DFT results

At the PBE level, neutral antisite sulfur on the nitrogen sublattice in In₂NS [#166] (28-atom supercell, elemental reference states) shows a ΔE_f of -1.02 eV.

According to PET-OMAD-S (machine-learned potential), neutral antisite sulfur on the selenium sublattice in ordered CdS₀.₇₅Se₀.₂₅ [#215] (32-atom supercell, elemental reference states) has a ΔE_f of -0.16 eV.

At the PBEsol level, the (100) facet of ZrNiSi₂ [#31] (slab thickness = 9.6 Å) shows an electronic DOS in a window of about ±0.2 eV centered on the Fermi energy of 0.416 states/eV per atom.

At the r²SCAN level, CsO₂ (cesium superoxide) [#139] (biaxially strained by -2% in the (001) plane) shows an electronic DOS in a window of about ±0.4 eV centered on the Fermi energy of 1.465 states/eV per atom.